Computed values

[DFT-r2SCAN] titanium disilicide (TiSi2) (space group Fddd), C54 phase, b < a < c setting, under hydrostatic tension (remark: not checked against measurements; in r2SCAN an instability sets in before the peak): ideal-strength-to-triaxial-modulus ratio σid/(3B) = 0.048